DFT results

Task: estimate the HSE06 hybrid DFT result for an added F atom (bonded to 2 Hf at 2.14 to 2.16 Å with an angle of 100°; 0.5 Å into the amorphous HfO2 from the interface) at an O vacancy with added 2 F (charge 0; 0.2 Å into the amorphous HfO2 from the interface) in a stack of non-crystalline HfO2 layer over a non-crystalline InGa3Zn2O8 underlayer (remark: one small model of the interface; includes a wider rearrangement of the stack; a lower structure may be missing).
Answer: intrinsic-atomic-orbital (IAO) charge of F (ground state) -0.48 e

Task: estimate the HSE06 hybrid DFT result for an added F atom (bonded to 1 Si at 1.61 Å; 0.4 Å into the amorphous InGaZnO4 from the interface) at an O vacancy with added H and F (charge +2; 0.3 Å into the amorphous InGaZnO4 from the interface) in a stack of amorphous SiO2 on amorphous InGaZnO4 (remark: one small model of the interface; includes a wider rearrangement of the stack).
Answer: intrinsic-atomic-orbital (IAO) charge of F (ground state) -0.51 e

Q: What does HSE06 hybrid DFT give for an added F atom (bonded to 1 Si at 1.61 Å; 0.3 Å into the amorphous SiO2 from the interface) at a Si dangling bond (backed by two Si and one Ge) with added F (charge 0; 0.3 Å into the Si0.75Ge0.25 from the interface) in a stack of SiO2 on Si0.75Ge0.25(110) strained to Si (remark: one small model of the interface)?
A: The intrinsic-atomic-orbital (IAO) charge of F (ground state) is -0.54 e.